Computed values

Q: What does PBEsol give for MoNiP [#62]?
A: The Debye temperature (elastic) is 460.7 K.

Q: What does HSE06 give for ordered Mg$_{0.5}$Hg$_{0.5}$Se [#8]?
A: The cell parameter a is 14.24 Å, the lattice parameter b is 4.307 Å, the c lattice constant is 7.378 Å, the ρ$_{calc}$ is 5.711 g/cm3, the mean nearest-neighbour distance is 2.599 Å and the β (conventional cell) is 100.3 degrees.

Q: What does r²SCAN give for ScSbO$_4$ [#14]?
A: The electron effective mass m* is 0.47 mₑ.

Task: estimate the PBEsol result for Zr$_6$Fe$_7$ [#166].
Answer: cell parameter a 4.938 Å, c lattice constant 27.93 Å, ρ$_{calc}$ 7.926 g/cm3, mean nearest-neighbour distance 2.616 Å and min. internuclear distance 2.457 Å

Q: What does LDA give for Ga on the Mg site in ordered Mg$_{0.5}$Zn$_{0.5}$S [#115] (1-in-8 replacement) (remark: doubtful: it includes the strain energy of another functional's geometry)?
A: The substitutional energy is 2.60 eV.

Task: estimate the r²SCAN+SOC result for Hf$_2$NbC$_3$ [#164] (remark: doubtful: it includes the strain energy of another functional's geometry).
Answer: formation energy from the elements -1.01 eV atom⁻¹

Q: What does r²SCAN+rVV10 give for Ge on the Mg site in MgSiO$_3$ post-perovskite (1-in-6 replacement)?
A: The substitutional energy is 5.57 eV.

Task: estimate the SevenNet-l3i5 (machine-learned potential) result for Zr3C2 [R-3m].
Answer: mean atomic volume 15.8 Å3/atom

Q: What does HSE06 give for Cd substituting for Sc in SrSc2O4 [Fd-3m] (1 in 8)?
A: The theoretical largest E$_g$ near the Fermi energy is 4.163 eV, the total spin moment per cell is 1 Bohr magnetons and the largest atomic spin magnetic moment is 0.174 Bohr magnetons.

Q: What does PBEsol give for Pd$_3$Au$_2$AgSn$_6$ [#12]?
A: The electronic DOS in a window of about ±0.4 eV centered on the Fermi energy is 0.369 states/eV per atom.

Q: What does HSE06 give for Sn$_2$Si$_4$CGe$_5$ [#146]?
A: The elastic modulus C$_{33}$ is 199.7 GPa, the elastic modulus C$_{44}$ is 47.25 GPa, the polycrystalline Poisson's ratio ν (Hill average) is 0.213 and the H$_V$ (empirical estimate) is 8.679 GPa.

Q: What does MS0 give for I substituting for Se (site 2 of 2) in Pb2SeTe [P2/m] (1 in 6)?
A: The theoretical E$_{LUMO}$ − E$_{HOMO}$ is 0.000 eV.

Q: What does r²SCAN give for Al on the Zn site in Ti$_2$RuZn [#123] (1-in-8 replacement)?
A: The electronic DOS in a window of about ±0.4 eV centered on the Fermi energy is 0.504 states/eV per atom.

Task: estimate the r²SCAN+SOC result for the TaRh$_6$Pt$_5$(010) surface [#65] (slab thickness = 17.4 Å).
Answer: electronic DOS in a window of about ±0.2 eV centered on the Fermi energy 1.143 states/eV per atom

Q: What does PBEsol give for a neutral N antisite on the P site in Ga$_3$NP$_2$ [#119] (30-atom supercell, elemental reference states)?
A: The formation enthalpy is -0.05 eV.

Q: What does r²SCAN give for NiCuAl [#107]?
A: The formation energy from the elements is -0.36 eV atom⁻¹.

Task: estimate the r²SCAN result for Pd substituting for Pt (10-fold site) in CaPt4Ga6 [P-6m2] (1 in 12).
Answer: cell parameter a 7.424 Å, c lattice constant 3.932 Å, ⟨d⟩ from the doped site to its 10 NNs 2.793 Å and atomic volume change ΔΩ/Ω$_0$ 0.019 %

Q: What does PBEsol+SOC give for the Pd$_2$Ni(001) surface [#139] (slab thickness = 16.3 Å)?
A: The total magnetic moment per atom is 0.50 μB/atom.

Q: What does HSE06 give for a neutral vacancy on the P sublattice (site 1 of 4) in In$_2$GaP$_3$ [#146] (24-atom supercell, elemental reference states) (remark: doubtful: it includes the strain energy of another functional's geometry)?
A: The formation enthalpy is 2.71 eV.

Q: What does r²SCAN+rVV10 give for Fe on the Ni site in HfNiP [#187] (1-in-12 replacement)?
A: The substitutional energy is 1.27 eV.

Q: What does SevenNet-0+D3(BJ) (machine-learned potential) give for CsSbF$_4$ [#5] (remark: without LO-TO splitting)?
A: The highest phonon wavenumber at q = 0 (without LO–TO splitting) is 485 cm-1.

Q: What does sX-LDA give for LiSrAs [#62]?
A: The theoretical min. direct gap is 1.354 eV.

Task: estimate the HSE06 result for Sn on the As site in BaTiAs$_2$O$_8$ [#147] (1-in-6 replacement).
Answer: theoretical largest E$_g$ near the Fermi energy 2.752 eV, theoretical E$_{LUMO}$ − E$_{HOMO}$ 1.704 eV, total spin moment per cell 1 Bohr magnetons and largest atomic spin magnetic moment 0.715 Bohr magnetons

Task: estimate the MS0 result for a sheet of InGeS$_3$ [#162] (layer count 4).
Answer: ionization potential (IP) 6.44 eV